Calculated properties

compound; space group; theory; elastic shear modulus [GPa]; Young's modulus (Y) [GPa]
CoTa3S6; P6322; DFT-r2SCAN; 65.8; 159
CoIr; P-6m2; DFT-r2SCAN; 147; 376
Mg4TeSe3; Pmn21; r2SCAN+rVV10; 16; 42
Ag2BeSnTe4; I-4; DFT-r2SCAN; 18; 47
Pd5PbAs; P4/mmm; DFT-PBEsol; 41; 112
K2In7; P-3m1; DFT-r2SCAN; 11; 30
Na8Ti5O14; P-1; r2SCAN+U; 49; 123
YIn3N4; Cm; DFT-r2SCAN; 45; 121
O3-NaScO2; -; r2SCAN+rVV10; 82; 200
MnIr4; I4/m; DFT-r2SCAN; 181; 451
FeIrO4; I41md; DFT-r2SCAN; 86; 230
LiCaH; P4/nmm; DFT-r2SCAN; 13; 31